Formula & Space group & System & Method & Remark & net unpaired spin inside the atomic Voronoi polyhedron [electrons] \\
\hline
c-silicon & - & germanium interstitial, charge +1, spin 1/2, about C3v symmetry, nucleus: Si with 4 Si at 2.34 to 2.49 Å and 1 Ge at 2.46 Å, 2.46 Å from the atom with the most spin, mean of 3 alike & DD-PBE0 on HSE06 geometries & this charge is never the stable one; probably depends on the cell's size & 0.035 \\
monoclinic hafnium dioxide & P2$_{1}$/c, #14 & lanthanum substituting for hafnium adjacent to the hydrogen interstitial, charge -1, spin 1/2, about C1 symmetry, nucleus: Hf with 7 O at 2.07 to 2.27 Å, 3.15 Å from the atom with the most spin & r²SCAN on HSE06 geometries & this charge is never the stable one & 0.179 \\